Simulation summary

* MgGa intermetallic [Cmcm]: PBEsol with the coupling to phonons Sommerfeld coefficient γ 2.07 mJ/(mol K²)